Relaxed structures from a DFT study of interstitial N at the coincidence interface of Si-terminated NiSi2(111) with N-terminated TiN(111)

They can include metastable forms and reference structures, such as a clean host or a free molecule. Learned potentials proposed many of the starting structures, and made any amorphous part.

A slab (N49Ni36Si72Ti36), relaxed in r2SCAN with the first 45 atoms held:
193
Lattice="9.52 3.2978 0 -7.616 6.5957 0 0 0 37.05" pbc="T T F"
Ti 0.306 1.656 12.431
Ti 2.287 3.661 12.417
Ti -0.454 4.377 12.404
Ti -3.348 4.911 12.533
Ti 3.202 8.759 12.548
Ti -2.504 2.222 12.554
Ti 5.094 3.204 12.62
Ti 4.212 5.913 12.556
Ti 1.45 6.527 12.563
Ti -1.447 7.036 12.591
Ti -4.405 7.54 12.559
Ti 0.417 9.352 12.62
N 1.895 2.041 13.598
N -0.888 2.814 13.59
N 1.159 4.834 13.589
N 6.697 3.858 13.659
N -1.688 5.34 13.724
N 0.177 7.631 13.656
N -2.803 8.081 13.655
N 0.099 0.089 13.759
N -3.789 3.319 13.809
N 3.753 4.257 13.755
N -4.71 5.871 13.808
N 3.059 7.093 13.819
Si -4.98 4.329 14.694
Si 1.004 1.163 14.906
Si -1.187 4.036 14.895
Si 2.369 4.491 14.895
Si 6.536 4.207 15.338
Si 0.58 7.601 15.334
Si -3.011 7.752 15.336
Ni -3.132 3.182 15.876
Ni -4.908 6.486 15.88
Ni 2.627 6.594 15.879
Ni 0.74 3.223 16.095
Ni 8.427 3.162 16.114
Ni 4.562 3.312 16.117
Ni -1.251 6.493 16.138
Si -1.142 2.089 16.631
Si 2.664 2.154 16.641
Si 0.696 5.419 16.644
Si -3.08 5.336 16.718
Si 4.481 5.473 16.72
Si -1.163 8.72 16.693
Si 2.723 8.744 16.725
N 1.996 2.124 6.501
N -0.874 2.677 6.5
N -3.728 3.229 6.519
N 6.744 3.774 6.528
N 3.9 4.327 6.516
N 1.041 4.886 6.5
N -1.82 5.434 6.512
N -4.672 5.974 6.518
N 2.944 7.082 6.52
N 0.085 7.636 6.527
N -2.762 8.175 6.526
N 1.986 9.821 6.516
Ti -1.184 1.028 7.331
Ti 3.579 2.681 7.33
Ti 0.721 3.23 7.298
Ti -2.134 3.782 7.318
Ti -4.991 4.329 7.335
Ti 5.485 4.878 7.343
Ti 2.627 5.426 7.323
Ti -0.233 5.98 7.326
Ti -3.09 6.533 7.337
Ti -5.947 7.078 7.322
Ti 1.67 8.173 7.343
Ti -1.183 8.726 7.362
N 0.393 1.575 8.839
N 2.318 3.772 8.839
N -0.547 4.34 8.835
N 5.162 3.218 8.886
N -3.403 4.881 8.879
N -6.265 5.43 8.883
N 7.048 5.429 8.867
N 4.211 5.973 8.883
N 1.366 6.543 8.866
N -1.489 7.083 8.881
N -4.349 7.61 8.866
N 0.394 9.285 8.886
Ti 1.992 2.111 9.978
Ti -0.881 2.685 9.974
Ti 3.898 4.327 10.013
Ti 1.054 4.89 9.973
Ti -1.818 5.434 9.998
Ti -4.673 5.966 10.036
Ti -7.534 6.525 10.014
Ti 5.786 6.531 10.035
Ti 2.952 7.086 10.043
Ti 6.732 3.783 10.067
Ti 0.102 7.642 10.062
Ti -2.766 8.16 10.06
N 0.719 3.228 11.178
N -2.138 3.797 11.239
N 2.64 5.42 11.249
N -5.958 7.066 11.249
N 3.586 2.629 11.268
N -4.992 4.328 11.297
N 8.289 4.347 11.269
N 5.463 4.866 11.301
N -0.192 6.013 11.259
N -3.068 6.52 11.29
N 1.669 8.198 11.3
N -1.183 8.73 11.346
Si -3.106 3.204 18.187
Si -4.94 6.483 18.191
Si 2.649 6.561 18.19
Si 0.74 3.213 18.308
Si 8.409 3.227 18.323
Si 4.512 3.266 18.323
Si -1.188 6.464 18.337
Ni -1.203 2.133 19.048
Ni 2.653 2.068 19.037
Ni 0.774 5.442 19.035
Ni -1.169 8.717 19.011
Ni -3.084 5.368 19.097
Ni 4.517 5.461 19.085
Ni 2.683 8.727 19.101
Si 0.731 1.037 19.823
Si -1.143 4.319 19.814
Si 2.637 4.295 19.791
Si 6.427 4.324 19.793
Si -3.065 7.59 19.807
Si 0.748 7.628 19.796
Si -4.976 4.324 19.868
Si -1.179 2.118 21.385
Si 2.645 2.095 21.373
Si -3.078 5.396 21.405
Si 0.749 5.414 21.362
Si 4.537 5.442 21.389
Si -1.176 8.714 21.353
Si 2.643 8.727 21.409
Ni 2.644 4.288 22.109
Ni 6.426 4.31 22.111
Ni -3.059 7.602 22.13
Ni 0.713 7.615 22.116
Ni 0.729 1.04 22.174
Ni -4.987 4.335 22.199
Ni -1.134 4.318 22.151
Si -3.052 3.209 22.894
Si 4.556 3.207 22.925
Si 8.334 3.228 22.904
Si 2.617 6.5 22.877
Si 0.74 3.22 22.993
Si -4.984 6.55 22.965
Si -1.172 6.491 22.951
Si 0.693 7.593 24.45
Si -4.992 4.349 24.5
Si 2.649 4.3 24.456
Si 6.491 4.337 24.505
Si -3.072 7.619 24.476
Si 0.662 1.089 24.61
Si -1.142 4.237 24.578
Ni -3.102 3.228 25.137
Ni 2.595 6.5 25.146
Ni 4.55 3.204 25.216
Ni 8.319 3.156 25.162
Ni 0.821 3.278 25.307
Ni -1.202 6.497 25.253
Ni -4.949 6.562 25.267
Si 4.508 5.419 25.901
Si 2.633 8.711 25.888
Si -1.182 8.73 26.036
Si 2.661 2.135 26.148
Si -3.091 5.38 26.084
Si 0.71 5.453 26.097
Ni -1.157 2.148 26.62
Si -3.166 3.124 27.399
Si 8.316 3.249 27.488
Si 2.542 6.576 27.523
Si 4.476 3.248 27.591
Si -1.216 6.591 27.568
Si 0.712 3.267 27.673
Si -4.939 6.56 27.672
Ni 4.425 5.481 28.101
Ni 2.662 8.738 28.082
Ni 6.397 2.22 28.334
Ni -3.129 5.242 28.375
Ni 0.683 5.558 28.416
Ni 2.715 2.114 28.487
Ni 0.302 1.248 28.666
Si -1.533 2.401 29.094
Si 0.764 7.851 29.14
Si 2.593 4.419 29.177
Si -2.946 7.482 29.226
Si 4.398 7.6 29.175
Si 6.067 4.325 29.345
N -1.979 3.969 29.668
Si -1.192 5.441 29.839
Si 2.463 9.237 30.29
Si 1.522 1.648 30.494
Si 4.288 5.484 30.524

A slab (N49Ni36Si72Ti36), relaxed in r2SCAN with the first 45 atoms held:
193
Lattice="9.52 3.2978 0 -7.616 6.5957 0 0 0 37.05" pbc="T T F"
Ti 0.306 1.656 12.431
Ti 2.287 3.661 12.417
Ti -0.454 4.377 12.404
Ti -3.348 4.911 12.533
Ti 3.202 8.759 12.548
Ti -2.504 2.222 12.554
Ti 5.094 3.204 12.62
Ti 4.212 5.913 12.556
Ti 1.45 6.527 12.563
Ti -1.447 7.036 12.591
Ti -4.405 7.54 12.559
Ti 0.417 9.352 12.62
N 1.895 2.041 13.598
N -0.888 2.814 13.59
N 1.159 4.834 13.589
N 6.697 3.858 13.659
N -1.688 5.34 13.724
N 0.177 7.631 13.656
N -2.803 8.081 13.655
N 0.099 0.089 13.759
N -3.789 3.319 13.809
N 3.753 4.257 13.755
N -4.71 5.871 13.808
N 3.059 7.093 13.819
Si -4.98 4.329 14.694
Si 1.004 1.163 14.906
Si -1.187 4.036 14.895
Si 2.369 4.491 14.895
Si 6.536 4.207 15.338
Si 0.58 7.601 15.334
Si -3.011 7.752 15.336
Ni -3.132 3.182 15.876
Ni -4.908 6.486 15.88
Ni 2.627 6.594 15.879
Ni 0.74 3.223 16.095
Ni 8.427 3.162 16.114
Ni 4.562 3.312 16.117
Ni -1.251 6.493 16.138
Si -1.142 2.089 16.631
Si 2.664 2.154 16.641
Si 0.696 5.419 16.644
Si -3.08 5.336 16.718
Si 4.481 5.473 16.72
Si -1.163 8.72 16.693
Si 2.723 8.744 16.725
N 1.995 2.12 4.322
N 1.954 2.151 5.414
N -0.812 2.689 6.533
N -3.723 3.226 6.48
N 6.766 3.777 6.513
N 1.039 4.822 6.533
N -1.83 5.443 6.497
N 2.944 7.06 6.504
N 0.089 7.632 6.49
N 3.885 4.262 6.555
N -4.713 6.02 6.551
N -7.471 6.547 6.553
N -2.811 8.212 6.559
Ti -1.163 1.031 7.35
Ti -2.145 3.792 7.309
Ti 5.508 4.883 7.328
Ti 2.627 5.405 7.342
Ti -0.244 5.988 7.317
Ti -3.102 6.544 7.349
Ti 4.53 7.607 7.319
Ti 1.67 8.15 7.331
Ti -1.158 8.727 7.349
Ti 0.625 3.311 7.526
Ti 3.717 2.722 7.579
Ti -5.969 6.939 7.57
N 0.413 1.585 8.817
N 5.159 3.218 8.843
N 2.314 3.756 8.825
N -0.537 4.332 8.79
N -6.259 5.435 8.834
N 7.044 5.423 8.843
N 1.374 6.55 8.844
N -4.355 7.621 8.846
N -3.393 4.875 8.853
N 4.213 5.981 8.86
N -1.482 7.074 8.857
N 0.388 9.285 8.862
Ti 1.994 2.112 10.03
Ti -0.882 2.651 10.009
Ti -3.733 3.235 10.025
Ti 3.881 4.354 10.05
Ti 1.074 4.906 10.011
Ti -1.794 5.42 9.989
Ti 2.954 7.125 10.029
Ti 6.714 3.777 10.058
Ti -4.638 5.973 10.07
Ti 0.103 7.645 10.061
Ti -2.768 8.133 10.094
Ti 1.963 9.84 10.056
N 0.716 3.232 11.185
N -2.143 3.797 11.237
N 3.595 2.631 11.275
N -4.987 4.326 11.294
N 8.267 4.343 11.281
N 5.463 4.873 11.299
N 2.647 5.442 11.259
N -0.19 6.017 11.258
N -3.049 6.507 11.301
N -5.959 7.062 11.258
N 1.669 8.195 11.302
N -1.179 8.73 11.344
Si -3.106 3.208 18.187
Si -4.941 6.486 18.189
Si 2.65 6.56 18.19
Si 0.741 3.216 18.309
Si 8.411 3.229 18.323
Si 4.515 3.268 18.324
Si -1.187 6.472 18.339
Ni -1.204 2.138 19.041
Ni 2.652 2.069 19.034
Ni 0.773 5.444 19.035
Ni -1.166 8.727 19.018
Ni -3.087 5.375 19.093
Ni 4.52 5.463 19.086
Ni 2.684 8.725 19.101
Si 0.727 1.038 19.814
Si -1.148 4.324 19.809
Si 2.639 4.297 19.787
Si 6.43 4.333 19.806
Si -3.062 7.597 19.806
Si 0.748 7.63 19.799
Si -4.973 4.325 19.869
Si -1.181 2.133 21.38
Si 2.647 2.095 21.369
Si -3.078 5.406 21.402
Si 0.751 5.417 21.363
Si 4.543 5.443 21.392
Si -1.169 8.729 21.363
Si 2.647 8.726 21.408
Ni -1.143 4.332 22.14
Ni 2.648 4.284 22.103
Ni 6.438 4.331 22.136
Ni -3.053 7.612 22.129
Ni 0.718 7.617 22.121
Ni 0.717 1.043 22.153
Ni -4.977 4.335 22.201
Si -3.044 3.225 22.934
Si 4.567 3.219 22.926
Si 8.336 3.231 22.913
Si 2.624 6.496 22.866
Si -4.99 6.559 22.935
Si 0.732 3.225 22.963
Si -1.171 6.5 22.958
Si 2.661 4.291 24.451
Si -4.977 4.353 24.5
Si 6.518 4.364 24.542
Si -3.062 7.628 24.474
Si 0.703 7.582 24.455
Si 0.641 1.089 24.588
Si -1.147 4.266 24.56
Ni 2.614 6.477 25.127
Ni 8.322 3.134 25.176
Ni 4.576 3.217 25.218
Ni -3.082 3.265 25.203
Ni -4.971 6.591 25.217
Ni 0.796 3.28 25.266
Ni -1.194 6.506 25.27
Si 4.542 5.436 25.924
Si 2.648 8.689 25.862
Si 2.66 2.165 26.08
Si -3.114 5.437 26.065
Si 0.718 5.444 26.064
Si -1.181 8.716 26.059
Ni -1.128 2.057 26.561
Si -3.037 3.224 27.517
Si 8.341 3.174 27.513
Si 2.571 6.465 27.497
Si 0.663 3.208 27.62
Si 4.51 3.263 27.58
Si -5.044 6.61 27.604
Si -1.223 6.583 27.641
Ni 2.66 8.59 28.046
Ni 4.522 5.501 28.125
Ni 2.667 2.223 28.408
Ni -3.139 5.442 28.354
Ni 0.667 5.445 28.376
Ni -1.208 8.791 28.373
Ni 0.499 1.067 28.58
Si -1.353 2.138 29.006
Si -3.101 7.641 29.102
Si 0.768 7.727 29.136
Si -1.242 4.496 29.177
Si 2.649 4.456 29.16
Si 4.495 7.638 29.238
Si 6.105 4.312 29.374
Si 2.579 9.07 30.27
Si 1.619 1.554 30.455
Si 4.345 5.488 30.543

A slab (N49Ni36Si72Ti36), relaxed in r2SCAN with the first 45 atoms held:
193
Lattice="9.52 3.2978 0 -7.616 6.5957 0 0 0 37.05" pbc="T T F"
Ti 0.306 1.656 12.431
Ti 2.287 3.661 12.417
Ti -0.454 4.377 12.404
Ti -3.348 4.911 12.533
Ti 3.202 8.759 12.548
Ti -2.504 2.222 12.554
Ti 5.094 3.204 12.62
Ti 4.212 5.913 12.556
Ti 1.45 6.527 12.563
Ti -1.447 7.036 12.591
Ti -4.405 7.54 12.559
Ti 0.417 9.352 12.62
N 1.895 2.041 13.598
N -0.888 2.814 13.59
N 1.159 4.834 13.589
N 6.697 3.858 13.659
N -1.688 5.34 13.724
N 0.177 7.631 13.656
N -2.803 8.081 13.655
N 0.099 0.089 13.759
N -3.789 3.319 13.809
N 3.753 4.257 13.755
N -4.71 5.871 13.808
N 3.059 7.093 13.819
Si -4.98 4.329 14.694
Si 1.004 1.163 14.906
Si -1.187 4.036 14.895
Si 2.369 4.491 14.895
Si 6.536 4.207 15.338
Si 0.58 7.601 15.334
Si -3.011 7.752 15.336
Ni -3.132 3.182 15.876
Ni -4.908 6.486 15.88
Ni 2.627 6.594 15.879
Ni 0.74 3.223 16.095
Ni 8.427 3.162 16.114
Ni 4.562 3.312 16.117
Ni -1.251 6.493 16.138
Si -1.142 2.089 16.631
Si 2.664 2.154 16.641
Si 0.696 5.419 16.644
Si -3.08 5.336 16.718
Si 4.481 5.473 16.72
Si -1.163 8.72 16.693
Si 2.723 8.744 16.725
N 1.996 2.124 6.501
N -0.874 2.677 6.5
N -3.728 3.229 6.519
N 6.744 3.775 6.528
N 3.9 4.328 6.516
N 1.041 4.886 6.5
N -1.82 5.434 6.512
N -4.672 5.974 6.518
N 2.944 7.082 6.52
N 0.085 7.636 6.527
N -2.762 8.175 6.526
N 1.986 9.821 6.516
Ti -1.184 1.029 7.331
Ti 3.579 2.681 7.33
Ti 0.72 3.23 7.298
Ti -2.134 3.782 7.318
Ti -4.991 4.33 7.335
Ti 5.485 4.878 7.343
Ti 2.627 5.426 7.323
Ti -0.233 5.98 7.326
Ti -3.09 6.533 7.337
Ti -5.946 7.078 7.322
Ti 1.67 8.173 7.343
Ti -1.183 8.726 7.362
N 0.393 1.575 8.839
N 2.318 3.772 8.839
N -0.547 4.34 8.835
N 5.162 3.218 8.886
N -3.403 4.881 8.879
N -6.265 5.43 8.883
N 7.048 5.429 8.867
N 4.211 5.973 8.883
N 1.366 6.543 8.866
N -1.489 7.083 8.881
N -4.349 7.61 8.866
N 0.394 9.285 8.886
Ti 1.992 2.112 9.978
Ti -0.881 2.685 9.974
Ti 3.898 4.327 10.014
Ti 1.054 4.89 9.973
Ti -1.818 5.434 9.998
Ti -4.673 5.966 10.036
Ti -7.534 6.525 10.014
Ti 5.786 6.53 10.035
Ti 2.951 7.086 10.043
Ti 6.732 3.783 10.067
Ti 0.102 7.642 10.061
Ti -2.767 8.16 10.06
N 0.719 3.228 11.178
N -2.138 3.797 11.239
N 2.64 5.42 11.249
N -5.958 7.066 11.249
N 3.586 2.629 11.268
N -4.992 4.328 11.297
N 8.289 4.347 11.269
N 5.463 4.866 11.301
N -0.192 6.013 11.259
N -3.068 6.52 11.29
N 1.669 8.198 11.301
N -1.183 8.73 11.346
Si -3.102 3.206 18.185
Si -4.938 6.486 18.19
Si 2.653 6.56 18.191
Si 0.744 3.215 18.309
Si 8.414 3.227 18.323
Si 4.519 3.268 18.324
Si -1.184 6.471 18.338
Ni -1.2 2.135 19.04
Ni 2.656 2.07 19.036
Ni 0.777 5.443 19.033
Ni -1.163 8.724 19.02
Ni -3.083 5.372 19.09
Ni 4.526 5.461 19.086
Ni 2.689 8.725 19.101
Si 0.731 1.038 19.814
Si -1.143 4.321 19.806
Si 2.644 4.299 19.787
Si 6.435 4.33 19.806
Si -3.059 7.592 19.805
Si 0.753 7.628 19.798
Si -4.97 4.324 19.869
Si -1.173 2.128 21.378
Si 2.655 2.097 21.371
Si -3.074 5.4 21.399
Si 0.757 5.414 21.361
Si 4.553 5.443 21.392
Si -1.162 8.722 21.366
Si 2.652 8.726 21.408
Ni -1.137 4.325 22.135
Ni 2.658 4.292 22.104
Ni 6.448 4.327 22.137
Ni -3.049 7.602 22.128
Ni 0.727 7.61 22.119
Ni 0.727 1.044 22.154
Ni -4.974 4.334 22.199
Si -3.041 3.223 22.928
Si 4.574 3.212 22.916
Si 8.349 3.224 22.91
Si 2.632 6.499 22.881
Si -4.988 6.555 22.944
Si 0.743 3.228 22.957
Si -1.162 6.492 22.952
Si 2.675 4.303 24.449
Si -4.974 4.355 24.499
Si 6.529 4.359 24.544
Si -3.059 7.612 24.47
Si 0.713 7.574 24.455
Si 0.644 1.093 24.597
Si -1.139 4.257 24.56
Ni 8.334 3.125 25.168
Ni 4.578 3.199 25.2
Ni -3.085 3.267 25.192
Ni 2.627 6.492 25.157
Ni -4.977 6.587 25.232
Ni 0.816 3.295 25.252
Ni -1.188 6.496 25.261
Si 4.554 5.416 25.903
Si 2.642 8.693 25.905
Si -1.169 8.706 26.044
Si 2.664 2.165 26.084
Si -3.105 5.436 26.056
Si 0.734 5.456 26.072
Ni -1.117 2.064 26.51
Si -3.027 3.206 27.5
Si 8.379 3.151 27.494
Si 0.679 3.22 27.591
Si 4.531 3.212 27.563
Si 2.614 6.454 27.55
Si -4.999 6.614 27.606
Si -1.196 6.558 27.637
Ni 4.565 5.413 28.09
Ni 2.729 8.589 28.121
Ni -3.103 5.423 28.343
Ni -1.178 8.755 28.341
Ni 2.679 2.204 28.423
Ni 0.694 5.436 28.38
Ni 0.5 1.093 28.502
Si -1.336 2.135 28.989
Si 4.562 7.527 29.123
Si -3.07 7.631 29.099
Si 2.678 4.433 29.182
Si -1.2 4.494 29.19
Si 0.734 7.671 29.22
Si 6.143 4.262 29.374
Si -6.961 6.04 30.266
Si 1.489 1.741 30.467
Si 4.403 5.475 30.523
N 1.304 8.314 30.682

A slab (N49Ni36Si72Ti36), relaxed in r2SCAN with the first 45 atoms held:
193
Lattice="9.52 3.2978 0 -7.616 6.5957 0 0 0 37.05" pbc="T T F"
Ti 0.306 1.656 12.431
Ti 2.287 3.661 12.417
Ti -0.454 4.377 12.404
Ti -3.348 4.911 12.533
Ti 3.202 8.759 12.548
Ti -2.504 2.222 12.554
Ti 5.094 3.204 12.62
Ti 4.212 5.913 12.556
Ti 1.45 6.527 12.563
Ti -1.447 7.036 12.591
Ti -4.405 7.54 12.559
Ti 0.417 9.352 12.62
N 1.895 2.041 13.598
N -0.888 2.814 13.59
N 1.159 4.834 13.589
N 6.697 3.858 13.659
N -1.688 5.34 13.724
N 0.177 7.631 13.656
N -2.803 8.081 13.655
N 0.099 0.089 13.759
N -3.789 3.319 13.809
N 3.753 4.257 13.755
N -4.71 5.871 13.808
N 3.059 7.093 13.819
Si -4.98 4.329 14.694
Si 1.004 1.163 14.906
Si -1.187 4.036 14.895
Si 2.369 4.491 14.895
Si 6.536 4.207 15.338
Si 0.58 7.601 15.334
Si -3.011 7.752 15.336
Ni -3.132 3.182 15.876
Ni -4.908 6.486 15.88
Ni 2.627 6.594 15.879
Ni 0.74 3.223 16.095
Ni 8.427 3.162 16.114
Ni 4.562 3.312 16.117
Ni -1.251 6.493 16.138
Si -1.142 2.089 16.631
Si 2.664 2.154 16.641
Si 0.696 5.419 16.644
Si -3.08 5.336 16.718
Si 4.481 5.473 16.72
Si -1.163 8.72 16.693
Si 2.723 8.744 16.725
N 1.996 2.124 6.501
N -0.874 2.677 6.5
N -3.728 3.228 6.519
N 6.744 3.774 6.528
N 3.9 4.327 6.516
N 1.041 4.886 6.5
N -1.82 5.434 6.512
N -4.672 5.974 6.518
N 2.944 7.082 6.52
N 0.085 7.636 6.527
N -2.762 8.175 6.526
N 1.986 9.821 6.516
Ti -1.184 1.028 7.331
Ti 3.579 2.681 7.33
Ti 0.721 3.23 7.298
Ti -2.134 3.782 7.318
Ti -4.992 4.329 7.335
Ti 5.485 4.878 7.342
Ti 2.627 5.426 7.323
Ti -0.233 5.98 7.326
Ti -3.09 6.533 7.337
Ti -5.947 7.077 7.322
Ti 1.67 8.173 7.343
Ti -1.183 8.726 7.362
N 0.393 1.575 8.839
N 2.318 3.772 8.839
N -0.547 4.34 8.835
N 5.162 3.218 8.886
N -3.403 4.881 8.879
N -6.265 5.429 8.883
N 7.048 5.429 8.867
N 4.211 5.973 8.883
N 1.366 6.543 8.866
N -1.489 7.083 8.881
N -4.349 7.61 8.866
N 0.394 9.285 8.886
Ti 1.992 2.112 9.978
Ti -0.881 2.685 9.974
Ti 3.898 4.327 10.013
Ti 1.054 4.89 9.973
Ti -1.818 5.434 9.998
Ti -4.673 5.966 10.036
Ti -7.534 6.525 10.014
Ti 5.785 6.53 10.035
Ti 2.951 7.086 10.043
Ti 6.732 3.783 10.067
Ti 0.102 7.642 10.061
Ti -2.767 8.159 10.06
N 0.719 3.228 11.178
N -2.138 3.797 11.239
N 2.64 5.42 11.249
N -5.958 7.066 11.249
N 3.586 2.629 11.268
N -4.992 4.328 11.297
N 8.289 4.347 11.269
N 5.463 4.866 11.301
N -0.192 6.013 11.258
N -3.068 6.52 11.29
N 1.669 8.198 11.3
N -1.183 8.73 11.346
Si -3.104 3.205 18.183
Si -4.939 6.486 18.188
Si 2.653 6.556 18.19
Si 0.74 3.213 18.308
Si 8.412 3.224 18.322
Si 4.517 3.264 18.324
Si -1.183 6.467 18.339
Ni -1.206 2.132 19.039
Ni 2.652 2.071 19.04
Ni 0.777 5.437 19.038
Ni -1.165 8.721 19.02
Ni -3.086 5.37 19.09
Ni 4.528 5.456 19.089
Ni 2.689 8.723 19.095
Si 0.727 1.034 19.811
Si -1.147 4.317 19.805
Si 2.646 4.299 19.796
Si 6.435 4.325 19.814
Si -3.061 7.592 19.804
Si 0.754 7.625 19.795
Si -4.973 4.319 19.866
Si -1.182 2.124 21.374
Si 2.649 2.099 21.372
Si -3.08 5.397 21.396
Si 0.757 5.41 21.365
Si 4.557 5.438 21.394
Si -1.164 8.716 21.365
Si 2.649 8.722 21.399
Ni 0.717 1.04 22.149
Ni -1.144 4.323 22.138
Ni 2.666 4.295 22.123
Ni -3.057 7.602 22.127
Ni 0.729 7.608 22.115
Ni -4.981 4.327 22.199
Ni 6.45 4.315 22.157
Si -3.05 3.217 22.919
Si 0.742 3.223 22.938
Si 4.577 3.205 22.933
Si 8.35 3.213 22.926
Si -4.997 6.547 22.923
Si -1.166 6.495 22.94
Si 2.629 6.504 22.892
Si 0.711 7.57 24.444
Si -4.995 4.345 24.496
Si 2.683 4.305 24.456
Si -3.071 7.607 24.46
Si 0.629 1.081 24.577
Si -1.153 4.239 24.55
Si 6.534 4.345 24.561
Ni 8.339 3.095 25.201
Ni 4.58 3.176 25.24
Ni -3.111 3.257 25.188
Ni 0.813 3.288 25.228
Ni -1.193 6.497 25.248
Ni 2.618 6.502 25.187
Ni -4.992 6.568 25.206
Si 4.541 5.399 25.901
Si -3.099 5.419 25.995
Si 0.72 5.446 26.025
Si 2.651 8.699 25.976
Si 2.64 2.142 26.052
Si -1.168 8.693 26.078
Ni -1.161 2.072 26.442
Si -3.025 3.175 27.5
Si 8.324 3.153 27.524
Si 0.655 3.263 27.546
Si 2.61 6.504 27.532
Si -4.982 6.564 27.525
Si 4.516 3.18 27.601
Si -1.197 6.564 27.595
Ni 4.532 5.397 28.113
Ni 2.72 8.675 28.25
Ni 0.368 1.202 28.319
Ni -3.101 5.422 28.27
Ni 0.687 5.44 28.325
Ni 2.648 2.123 28.385
Ni -1.177 8.748 28.428
Si -1.394 2.169 29.024
Si 2.601 4.353 29.049
Si 4.596 7.534 28.963
Si -3.094 7.578 29.092
Si 0.792 7.629 29.128
Si -1.224 4.507 29.162
Si 6.116 4.282 29.406
Si -6.016 7.087 29.932
Si 4.203 5.302 30.502
N 4.092 7.079 30.604
Si 2.708 8.207 30.669
